First-principles data

## monoclinic HfO2 [P21/c, No. 14], interstitial N, charge +2, spin 1/2, about C1 symmetry, nucleus: Hf with 7 O at 2.03 to 2.26 Å and 1 N at 2.93 Å, 2.93 Å from the atom with the most spin
DD-PBE0 on HSE06 geometries results
remark: the isotropic part lacks core polarization
isotropic hyperfine coupling constant of ¹⁷⁷Hf: 21.4 MHz
dipolar ¹⁷⁷Hf hyperfine coupling constant T (A∥ = a_iso + 2T): 1.68 MHz